Calculated properties

At the rev-vdW-DF2 level, the reaction Mo(EtCp)2* + O* → Mo(EtCp)* + cyclo[C(CH2CH3)(O)CHCHCHCH]* on Mo(110) (remark: this method puts whole depositions too far uphill) shows a reaction energy for separately adsorbed reactants and products of 1.57 eV.
According to ωB97M-V//ωB97X-D3(BJ), the dipolar dissociation (DD) channel e⁻ + Y(SiH$_{3}$)$_{3}$ → [SiH$_{3}$]⁻ + [Y(SiH$_{3}$)$_{2}$]⁺ + e⁻ (gas phase) (remark: not checked against measurements; a ground state's spin is unsure) has a thermochemical threshold at 0 K of 7.25 eV.
At the optB88-vdW on rev-vdW-DF2 geometries level, an ordered monolayer of the alkene C14H12 (Si-H* + R-CH=CH2 → Si-CH2CH2R*, R = biphenyl-4-yl) on (111) face of Si with one Si–H bond per top-layer atom (3.13 molecules per nm², 2 per cell) (remark: not checked against measurements) shows a reaction energy per molecule relative to the uncoated surface and gas-phase molecules (negative = favorable) of -2.13 eV.
At the PBEsol ΔSCF on HSE06 geometries level, a Ga atom (bonded to 4 N at 1.94 to 1.97 Å; 4.9 Å from the defect's centre; 5.9 Å into the GaN from the interface at the Ga face (0001) of GaN) at interstitial H (charge -1; 5.2 Å into the GaN from the interface at the Ga face (0001) of GaN) in a stack of SiO2 on the polar faces of GaN (remark: atoms' shifts narrowly missed their lab check; one small model of the interface) shows a Ga 2p core-level shift relative to the mean binding energy inside defect-free GaN of -0.29 eV, a Ga 2p core-level shift in the initial-state approximation, relative to the average for atoms inside the GaN in the absence of the defect of -0.30 eV and a final-state shift ΔE$_{fin}$(Ga 2p) relative to the defect-free GaN interior mean of 0.01 eV.
At the scalar-relativistic r2SCAN level, an isolated neutral Xe–Lu atom pair (lowest electronic state found) shows an excitation energy from the lowest to the next electron configuration found at 2.6 Å of 0.13 eV, an excitation energy from the lowest to the next electron configuration found at 2.8 Å of 0.14 eV, an excitation energy from the lowest to the next electron configuration found at 3 Å of 0.13 eV, an excitation energy from the lowest to the next electron configuration found at 3.25 Å of 0.11 eV, an excitation energy from the lowest to the next electron configuration found at 3.5 Å of 0.09 eV and an excitation energy from the lowest to the next electron configuration found at 3.75 Å of 0.07 eV.
According to RPBE ΔSCF on r2SCAN+rVV10 geometries, a Si atom (in Cl2HSi; bonded to H and 2 Cl, and to 3 Cu of the surface) of reacted SiHCl3 (split into Cl2HSi (on Cu) and Cl (on Cu)) on pristine Cu(111) (coverage 1.14 per nm²) (remark: not checked against measurements; other products may be lower) has a Si 2p3/2 core-level shift relative to Si bonded to H and 3 Cl in gas-phase SiHCl$_{3}$, with the work function of the adsorbate-free surface added of -3.91 eV.
According to rev-vdW-DF2, Fe_S defect in a free-standing 2H-MoS$_{2}$ monolayer (remark: not checked against measurements) has an energy to form the neutral defect with chemical potentials fixed at those of bcc Fe and α-S of 4.27 eV.
According to r²SCAN, Cl substituting for Cu at the coincidence interface of Al-terminated θ-CuAl2(001) with TiN(001) (one solute atom per 0.72 nm², matched at 1:4 surface cells, rotated by 0°, TiN strained by 0.3% and 0.3%) (remark: this method missed its lab check; an idealized interface, with no sites tried inside the TiN) has a Rice-Wang strengthening energy per solute atom (positive = strengthening, negative = embrittling), solute remaining on the TiN surface of -2.50 eV and a change in work of separation per unit area, solute on the TiN fracture surface of -0.56 J/m2.
At the optB88-vdW//rev-vdW-DF2 level, loss of N(CH$_{3}$)$_{2}$ from surface-bound AlH(N(CH$_{3}$)$_{2}$), giving AlH* + N(CH$_{3}$)$_{2}$*, on Al/Sc-terminated Al$_{3}$Sc(111) (remark: this method puts whole depositions too far uphill) shows a reaction energy for separately adsorbed reactants and products of 0.37 eV.
According to r2SCAN-D4//ωB97X-D3(BJ), the gas-phase dissociative electron attachment e⁻ + AlPhCl2 → AlCl2 + Ph⁻ (remark: not checked against measurements) has a thermochemical threshold at 0 K of 2.86 eV.
According to LDA, wurtzite AlN with germanium substituted on 6.25% of cation sites and a compensating cation-vacancy concentration of 2.08% of cation sites (stress-free, one quasi-random Al44Ge3N48 cell) has a piezoelectrically stiffened longitudinal sound velocity along the c axis of 10.47 km/s.
According to RPBE//rev-vdW-DF2, an adlayer of Cp on Si-terminated PtSi(011) (axes b < a < c) (1.58 nm² cell) (remark: not checked against measurements) has an E$_{form}$ per adsorbate (mean, 5.1 nm⁻², reference states CH$_{4}$(g), H$_{2}$(g)) of 6.76 eV.
At the rev-vdW-DF2 level, P_Ti in TiSi$_{2}$(131) (C54 phase, Si/Ti termination, site depth 2.8 Å) (axes a < b < c, P relaxes off the site) (remark: this method missed its lab check on pure metals; metastable, as a structure with a displaced host atom lies lower) shows a substitutional incorporation energy (P source: gaseous PH$_{3}$ minus 3/2 H$_{2}$, Ti sink: crystalline Ti) of 3.00 eV and a segregation energy ΔE$_{seg}$ referenced to a like site 4.6 Å beneath the surface (negative values favour this site) of -0.30 eV.
According to RPBE-D3(0) on r2SCAN+rVV10 geometries, a single HCl molecule on suspended graphene with one H-terminated nanopore (ten atoms of two adjacent rings missing, one H on each of 8 rim atoms) (remark: r2SCAN+rVV10 missed its lab check on the few such cases measured; partly strain, at r2SCAN+rVV10's lattice constant) has a ΔE‡ for passage through the sheet from the physisorption well of 0.21 eV.
According to r2SCAN-D4/SMD//B3LYP-D4 with no outer waters, the anation of [Al(H$_{2}$O)$_{6}$]³⁺ by HO$_{2}$⁻ in aqueous medium to yield [Al(HO$_{2}$)(H$_{2}$O)$_{5}$]²⁺ and H$_{2}$O (ligand, in any protonation state: peroxide) (remark: the same calculation in ωB97M-V/SMD missed its lab check; the method's mean absolute error on like measurements is 8.8 log units) has a binding constant expressed as log10 K at 25 °C of 19.2.
At the B2GP-PLYP-D3(BJ)//ωB97X-D3(BJ) level, the process SiCl(NH$_{2}$)$_{2}$(g) + e⁻ → Si(NH$_{2}$)$_{2}$(g) + Cl⁺(g) + 2e⁻ (remark: not checked against measurements) shows a thermochemical threshold at 0 K of 15.63 eV.